Calculated properties

Compound & Method & Result \\
\hline
Ni(111) on ZrN(110) (rock salt structure) & r2SCAN+rVV10 & work of separation 3.52 J/m2; W$_{adh}$ (upper limit 2 × metal surface energy) 3.52 J/m2; Young's contact angle 64.9 degrees; interfacial distance 2.07 Å \\
In0.8125Ga0.1875As/In0.6875Al0.3125As0.5P0.5 on InP(001) & HSE06+SOC & conduction-band edge of In$_{0.6875}$Al$_{0.3125}$As$_{0.5}$P$_{0.5}$ above that of In$_{0.8125}$Ga$_{0.1875}$As 0.612 eV; valence-band edge of In$_{0.8125}$Ga$_{0.1875}$As above that of In$_{0.6875}$Al$_{0.3125}$As$_{0.5}$P$_{0.5}$ 0.420 eV; computed bandgap of In$_{0.8125}$Ga$_{0.1875}$As 0.421 eV; computed bandgap of In$_{0.6875}$Al$_{0.3125}$As$_{0.5}$P$_{0.5}$ 1.45 eV \\
R32 Ni3S2(10-11) on Pm-3m Ti3InN(100), fit 3 & r2SCAN+rVV10 & work of separation 2.84 J/m2; minimum distance across the interface d$_{min}$ 1.92 Å; contact potential 1.03 eV \\
cubic lithium bromide (100) deposited on tetragonal Ba$_{2}$ZrO$_{4}$(001) & r2SCAN+rVV10 & work of separation 0.457 J/m2; minimum distance across the interface d$_{min}$ 1.80 Å; interface dipole potential step ΔV 1.04 eV \\
tetragonal platinum(II) sulfide (101) deposited on chalcopyrite CuBS$_{2}$(110) & r2SCAN+rVV10 & work of separation 0.519 J/m2; minimum distance across the interface d$_{min}$ 2.03 Å; interface dipole potential step ΔV 0.361 eV \\
bcc sodium(110) deposited on α2-Ti$_{3}$Al(20$\bar{2}$1) & r2SCAN+rVV10 & work of separation 1.24 J/m2; minimum distance across the interface d$_{min}$ 3.08 Å; contact potential -1.22 eV \\
indium arsenide–Al$_{0.75}$Ga$_{0.25}$As$_{0.1875}$Sb$_{0.8125}$ heterointerface, (110) orientation, at the in-plane lattice constant of AlAs$_{0.1875}$Sb$_{0.8125}$ & HSE06+SOC & conduction-band edge of Al$_{0.75}$Ga$_{0.25}$As$_{0.1875}$Sb$_{0.8125}$ above that of InAs 1.34 eV; valence-band edge of InAs above that of Al$_{0.75}$Ga$_{0.25}$As$_{0.1875}$Sb$_{0.8125}$ -0.210 eV; computed bandgap of InAs 0.309 eV; computed bandgap of Al$_{0.75}$Ga$_{0.25}$As$_{0.1875}$Sb$_{0.8125}$ 1.44 eV \\
orthorhombic tin monosulfide (100) grown on tetragonal barium peroxide (001) & r2SCAN+rVV10 with HSE06 band edges & valence-band edge of SnS above that of BaO$_{2}$ 0.760 eV; conduction-band edge of SnS above that of BaO$_{2}$ -1.87 eV \\